Computed values

Formula  Case  Theory  Remark  ⁷⁵As isotropic hyperfine coupling constant a_iso [MHz]  ⁷⁵As anisotropic hyperfine constant b (A∥ = a + 2b) [MHz]
ZB gallium monoarsenide  As self-interstitial (As_i), charge 0, spin 1/2, about Cs symmetry, nucleus: As with 4 Ga at 2.42 to 2.46 Å, 4.03 Å from the atom with the most spin, mean of 2 alike  PBEsol on HSE06 geometries  the isotropic part lacks core polarization; in a test radical the isotropic part was over 25% off the all-electron value  35.7  3.68